Sn3S5Se [P3m1] / optB88-vdW / mean electron mass: 0.37 m_e
thenardite (Na2SO4) [Fddd, orthorhombic], -1.5% biaxial strain in the (001) plane / PBEsol / mean electron mass: 0.52 m_e
Sc2O3 [R3m, rhombohedral] / PBEsol / mean electron mass: 0.87 m_e
WGa3Sc3O12 [R3, rhombohedral], on the lattice of In3Ga3WO12 / revTPSS (remark: doubtful) / mean electron mass: 4.31 m_e
Pb3HgSTe3 [Pmm2, orthorhombic] / LDA (remark: doubtful: the gap is so narrow that the bands may be inverted) / mean electron mass: 0.14 m_e
Sn3SiO8 [Pmm2] / optB86b-vdW / mean electron mass: 0.23 m_e
AlFeBi2O6 [R3, rhombohedral], +0.75% biaxial strain in the (0001) plane / LDA / mean electron mass: 4.04 m_e
SnHfSi2O8 [Imm2] / mBJ / mean electron mass: 0.41 m_e